Computed values

At the r²SCAN level, Sc2Cu2Al2InSn in Cmmm (+0.75% equibiaxial strain in (100)) shows a calculated band-gap energy of 0.00 eV.

According to GGA-PBEsol, HgAsP in I212121 has a calculated band-gap energy of 0.00 eV.

According to LDA, Pb4SiC3 in P-6m2 has a calculated band-gap energy of 0.00 eV.

According to vdW-DF, PbReF6 in R-3 has a calculated band-gap energy of 1.48 eV.

According to MS-B86bl, CeRu2CP in Cmcm has a calculated band-gap energy of 0.00 eV.

At the DD-RSH-CAM level, C6H2F4O2 in P21/c (at 3 GPa) shows a calculated band-gap energy of 6.42 eV.

At the rev-vdW-DF2 level, GaSeBr7 in Pc (+2% uniaxial strain along [100]) shows a calculated band-gap energy of 2.02 eV.

At the HSE06 level, SrCaNI in P-3m1 shows a calculated band-gap energy of 3.05 eV.